α-cristobalite SiO2(101) with 4.9 single silanols per nm², band of the rock of CH3 bonded to N (mixed with the antisymmetric deformation of CH3 bonded to N; the highest in wavenumber of 3 such; one mode per cell) at the reacting site after the step O-H* + Mo(NtBu)2(NMe2)2 → O-Mo(NtBu)2(NMe2)* + HNMe2, 1.6 nm² cell; r2SCAN+rVV10 (remark: the product may have lower forms); relative weight of the specified vibration in the band: 57 %